LaAuO2 (R-3m, #166), biaxially strained by +1% in the (0001) plane by HSE06 → calculated band gap 3.64 eV